r²SCAN run on cubic AlCo [Pm-3m], under [211] uniaxial tensile stress (remark: run without spin, though a magnetic state lies lower at the highest stress) finished: lateral strain normal to both the tensile axis and [01-1] at 15% elongation = -0.9 %, lateral strain normal to both the tensile axis and [01-1] at 17.5% elongation = -0.9 %, lateral strain normal to both the tensile axis and [01-1] at 20% elongation = -0.8 %, lateral strain normal to both the tensile axis and [01-1] at 22.5% elongation = -0.6 %